r²SCAN gives TiScN₂ (P4/mmm) (spin-orbit: if heavy) a minimum over directions of the phonon-limited resistivity ρ at 300 K (r2SCAN, with SOC correction if any) of 14.28 μΩ·cm, a ratio of worst-direction to best-direction resistivity in r2SCAN, after any SOC correction of 1.52, a Ziman resistivity ρ_e-ph at T = 77 K (r²SCAN plus SOC correction, if any) of 1.48 μΩ·cm, a phonon-limited TCR at 300 K (r2SCAN, including any SOC correction) of 0.438 % per K, a r2SCAN Drude scattering time τ of electrons at 300 K, including any SOC correction of 7.6 fs and a r²SCAN intraband plasma frequency with spin-orbit coupling correction, if any of 5.90 eV. r²SCAN gives VSc₂C₂N (P6₃/mmc) (spin-orbit: if heavy) a minimum over directions of the phonon-limited resistivity ρ at 300 K (r2SCAN, with SOC correction if any) of 21.36 μΩ·cm, a ratio of worst-direction to best-direction resistivity in r2SCAN, after any SOC correction of 1.01, a Ziman resistivity ρ_e-ph at T = 77 K (r²SCAN plus SOC correction, if any) of 0.66 μΩ·cm, a temperature coefficient of resistivity (TCR) due to electron-phonon scattering at 300 K of 0.524 % per K, a r2SCAN Drude scattering time τ of electrons at 300 K, including any SOC correction of 16.1 fs and a r²SCAN intraband plasma frequency with spin-orbit coupling correction, if any of 3.77 eV.